First-principles data

Calculations on (2,4-dimethylpentadienyl)(ethylcyclopentadienyl)ruthenium adsorbed on a full inhibitor layer of acetylacetone (enol) (bound by Hacac → C5H7O2* + ½ H2; 2.7 per nm²), less one molecule per cell, on bare Cu(111) (1.48 nm² cell) with r2SCAN+rVV10 yield a shortest distance from the molecule's H to the surface's Cu of 2.44 Å, a height of the precursor's Ru above the undisturbed layer's top heavy atom of 1.2 Å and a net Bader charge of the adsorbed molecule of -0.03 e.
With r2SCAN+rVV10, we obtain for the reaction Mo(CO)6 → Mo(CO)5* + CO on NH2- and H-passivated Si(100)-(2×1) with one of each on every dimer and the NH2 groups lined up on a single side of the row (cell footprint 1.18 nm²) a Mo-N distance at the transition state (a bond that the reaction forms) of 2.92 Å, a Mo-C distance at the transition state (a bond that the reaction breaks) of 2.67 Å, a lower bound on the transition state's imaginary frequency of 137 cm-1 and a zero-point correction to the transition-state energy (relative to the separated reactants) of -0.01 eV.